Calculations on the (100) surface plane of Pt-Pd compound Pt₃Pd₇ [C2/m, No. 12] (20.6 Å film) with HSEsol yield a near-Fermi-level density of states (DOS, window half-width ≈ 0.2 eV) of 1.178 states/eV per atom.
With optB88-vdW, we obtain for the (001) surface plane of Pd-Ag compound PdAg₂ [Pnma, No. 62] (9.1 Å film) a near-Fermi-level density of states (DOS, window half-width ≈ 0.2 eV) of 0.347 states/eV per atom.